Simulation summary

zinc-blende GaAs, substitutional copper on the gallium site paired with an arsenic-on-gallium antisite defect (Cu_Ga–As_Ga), charge 0, atom: As with 1 Cu at 2.36 Å and 3 Ga at 2.41 to 2.42 Å, 2.4 Å from the defect | r2SCAN ΔSCF (remark: such values missed their lab check; one k-point can split like atoms by about 0.3 eV) | As 3d binding energy shift with respect to the pristine bulk: -0.49 eV | initial-state component of the arsenic 3d XPS chemical shift, referenced to the defect-free host: -0.50 eV | final-state relaxation contribution to the As 3d BE shift from the perfect-lattice value: 0.01 eV
Al2O3 on As-terminated GaAs(001), As atom (bonded to 1 Al at 2.41 Å, 2 Ga at 2.51 to 2.52 Å and 1 As at 2.51 Å; 2.5 Å from the defect's centre; 1.1 Å into the GaAs from the interface) at an As dangling bond (backed by two Ga) (charge +1; 0.8 Å into the GaAs from the interface) in a stack | HSE06 ΔSCF (remark: atoms' shifts narrowly missed their lab check; one small model of the interface) | ΔE_B(As 3d) with respect to the mean E_B inside the GaAs without the defect: 0.75 eV